Computed values

ScCr$_6$Ge$_6$ in Amm2, no. 38
functional: r2SCAN
average QTAIM atomic volume of Sc: 11.5 Å3
average QTAIM atomic volume of Cr: 11.9 Å3
average QTAIM atomic volume of Ge: 19.2 Å3

C$_7$H$_{16}$ClN$_3$SSn in P$\bar{1}$, no. 2
functional: r2SCAN+rVV10
average QTAIM atomic volume of N: 13.8 Å3
average QTAIM atomic volume of H: 6.3 Å3
average QTAIM atomic volume of Sn: 15.7 Å3
average QTAIM atomic volume of C: 10.0 Å3
average QTAIM atomic volume of S: 29.0 Å3
average QTAIM atomic volume of Cl: 34.5 Å3

La$_3$As$_2$Te in P$\bar{3}$m1, no. 164
functional: r2SCAN+rVV10
average QTAIM atomic volume of La: 23.6 Å3
average QTAIM atomic volume of As: 35.7 Å3
average QTAIM atomic volume of Te: 42.7 Å3

Ca$_2$Ru$_2$SnSi in P4mm, no. 99
functional: r2SCAN
average QTAIM atomic volume of Ca: 15.4 Å3
average QTAIM atomic volume of Ru: 21.6 Å3
average QTAIM atomic volume of Sn: 33.2 Å3
average QTAIM atomic volume of Si: 24.7 Å3

Ru2CuZn9 in P4/mmm
functional: r2SCAN
average QTAIM atomic volume of Ru: 17.3 Å3
average QTAIM atomic volume of Cu: 13.2 Å3
average QTAIM atomic volume of Zn: 12.5 Å3

CrMn4Rh10Ga5 in R-3m
functional: r2SCAN
average QTAIM atomic volume of Cr: 9.6 Å3
average QTAIM atomic volume of Mn: 10.0 Å3
average QTAIM atomic volume of Rh: 16.7 Å3
average QTAIM atomic volume of Ga: 11.3 Å3

Sr3Ag2Al9 in Immm
functional: r2SCAN
average QTAIM atomic volume of Sr: 18.7 Å3
average QTAIM atomic volume of Ag: 25.7 Å3
average QTAIM atomic volume of Al: 21.7 Å3

(C4H6O6)(C4H4N2) in P1
functional: r2SCAN+rVV10
average QTAIM atomic volume of C: 7.5 Å3
average QTAIM atomic volume of H: 4.1 Å3
average QTAIM atomic volume of O: 16.3 Å3
average QTAIM atomic volume of N: 14.3 Å3

Mn$_5$B$_2$P in I4/mcm, no. 140
functional: r2SCAN
average QTAIM atomic volume of Mn: 9.6 Å3
average QTAIM atomic volume of B: 8.4 Å3
average QTAIM atomic volume of P: 14.6 Å3

C$_8$H$_{12}$ClN$_3$O$_3$S in P2$_1$, no. 4
functional: r2SCAN+rVV10
average QTAIM atomic volume of C: 7.4 Å3
average QTAIM atomic volume of H: 4.7 Å3
average QTAIM atomic volume of O: 15.3 Å3
average QTAIM atomic volume of N: 13.6 Å3
average QTAIM atomic volume of S: 27.7 Å3
average QTAIM atomic volume of Cl: 33.5 Å3

SrCaCd$_2$O$_4$ in Cmmm, no. 65
functional: r2SCAN
average QTAIM atomic volume of Sr: 15.2 Å3
average QTAIM atomic volume of Ca: 11.2 Å3
average QTAIM atomic volume of Cd: 15.3 Å3
average QTAIM atomic volume of O: 14.0 Å3

Li$_2$PuO$_4$ in Pnma, no. 62
functional: r2SCAN+U
average QTAIM atomic volume of Li: 3.1 Å3
average QTAIM atomic volume of Pu: 13.9 Å3
average QTAIM atomic volume of O: 14.9 Å3